Simulation summary

At the RPBE level, a (0001) slab of Be₂Fe [P3m1, no. 156] shows an adsorption energy of N by RPBE of -0.69 eV. According to RPBE, a (011̄5) slab of Ni₂La₂Se [R3̄m, no. 166] has an adsorption energy of N by RPBE of -1.00 eV. According to RPBE, the (001) surface of La5RuS4 [I4/m] has an adsorption energy of N by RPBE of -1.13 eV. At the RPBE level, a (112̄1) slab of diiron phosphide [P6̄2m, no. 189] shows an adsorption energy of N by RPBE of -0.57 eV.